Computed values

With rev-vdW-DF2, we obtain for chain-C6 adsorbed on Ru(0001) (chain-C6: a chain of bare carbon atoms) a nearest surface Ru distance from adsorbate C of 1.91 Å and a longest C-C bond length in the adsorbate of 1.36 Å.